Simulation summary

With r2SCAN+rVV10, we obtain for adatom–rest-atom Si(111)(2×2) dosed from the pristine state to 2.0 adsorbed HBr per nm² (A = 1.53 nm² per surface cell) (remark: a rebuilt layer, which a real surface needn't reach; from a provisional projection) a ⟨ICOHP⟩ of H–Si bonds, added H bound to 1 Si of -5.97 eV and a mean H-Si bond order (ICOBI) for added H bonded to 1 Si of 0.94.
Calculations on an initially adsorbate-free β-Si3N4(0001) surface in a rearranged configuration, carrying adsorbed H at 5.3/nm² (A = 1.50 nm² per surface cell) with r2SCAN+rVV10 (remark: a rebuilt layer, which a real surface needn't reach; from a provisional projection) yield a ⟨ICOHP⟩ of H–Si bonds, added H bound to 1 Si of -6.42 eV and a mean H-Si bond order (ICOBI) for added H bonded to 1 Si of 0.86.